Simulation summary

At the DFT-PBEsol level, the Sc-Zr-Pd compound Sc$_3$ZrPd$_2$ (P4/mmm) shows a density of states within about 0.2 eV of the Fermi level of 0.932 states/eV per atom, a shear modulus (Hill average) of 39.75 GPa, a Young's modulus (Hill average) of 105.2 GPa, an elastic constant C11 of 151.7 GPa, an elastic constant C12 of 79.01 GPa and an elastic constant C13 of 79.78 GPa. According to DFT-HSE06, the (10$\bar{1}$0) facet of Y$_2$SiSe (R$\bar{3}$m) (4.7 Å thick layer) has a computed band gap of 0.00 eV. According to TASK, a neutral Pt-on-Sb antisite defect in Hf$_2$FePtSb$_2$ (hafnium iron platinum antimonide) (I$\bar{4}$2d) (calculated in a cell of 24 atoms) has a net spin moment of the cell of 3.024 μB and a largest spin moment on one atom of 2.259 μB. At the PBEsol+SOC level, the (010) facet of Co-Pt-Ni compound CoPt$_3$Ni$_2$ (Cmmm) (5.7 Å thick layer) shows a density of states within about 0.2 eV of the Fermi level of 1.565 states/eV per atom, a largest spin moment on one atom of 2.008 μB and a largest orbital moment on one atom, in size of 0.156 μB. At the DFT-r2SCAN level, the (110) facet of CdSbO$_2$Cl (P2$_1$/m) (13.2 Å thick layer) shows a computed band gap of 2.92 eV. According to DFT-HSE06, a neutral interstitial O atom in Ga$_6$N$_2$PAs$_3$ (P1) (pure-element reservoirs, 24-atom supercell) (remark: doubtful: it includes the strain energy of another functional's geometry) has a formation energy of -1.45 eV. At the DFT-HSE06 level, the (010) facet of FeBi$_2$F$_8$ (iron bismuth fluoride) (C2/m) (11.0 Å thick layer) shows an ionization energy of 5.84 eV. According to mBEEF, Ba replacing Rb in RbCsBr$_2$F$_2$ (I4mm) (1 of 5 replaced) (remark: doubtful: it includes the strain energy of another functional's geometry) has a substitution energy of -2.96 eV. At the DFT-PBEsol level, a neutral Cu-on-Si antisite defect in CuAg$_2$SiS$_4$ (I$\bar{4}$) (calculated in a cell of 32 atoms) (remark: doubtful: the average over energy may be far from the value at the Fermi level itself, and can even change the other way) shows a density of states within about 0.4 eV of the Fermi level of 0.556 states/eV per atom. According to MACE-MPA-0 (machine-learned potential), a neutral interstitial H atom in Y-Ag-In compound Y$_3$AgIn$_5$ (P31m) (pure-element reservoirs, 27-atom supercell) has a formation energy of -0.23 eV. According to DFT-PBEsol, Pt replacing Ni (next to 4 Ir and 8 Ni) in Ir-Ni-Cu compound IrNi$_6$Cu (P4/mmm) (1 of 24 replaced) has a substitution energy of 0.19 eV. According to DFT-HSE06, the (110) surface of Zr4AgZn (P4/mmm) (9.2 Å film) has a work function of 4.11 eV. According to DFT-HSE06, the (100) surface of Ba2HfS2Se2 (I4/mmm) (4.9 Å film) has a mean distance to the nearest neighbour of 2.696 Å, a distance between the film's outermost nuclei of 3.224 Å and a shortest distance between two atoms of 2.381 Å. At the DFT-PBEsol level, the (11$\bar{2}$0) facet of VTlF$_2$ (vanadium thallium fluoride) (R$\bar{3}$m) (8.2 Å thick layer) shows a magnetic moment of 0.75 μB per atom. Measurements on Mg0.2Zn0.8O (alloy, wurtzite, P63mc) find an optical gap of 3.75 eV (film, 300 K, nominal composition, Mg fraction 0.1725 by EDX, Tauc plot of absorption). At the DFT-HSE06 level, ordered Mg$_{0.2}$Zn$_{0.8}$O (Immm) shows a computed widest gap near the Fermi level of 3.111 eV and a computed gap between filled and empty levels of 3.111 eV. At the DSH level, La$_6$IrO$_{12}$ (lanthanum iridium oxide) (R$\bar{3}$) shows a computed gap between filled and empty levels of 3.077 eV and a largest spin moment on one atom of 1.633 μB.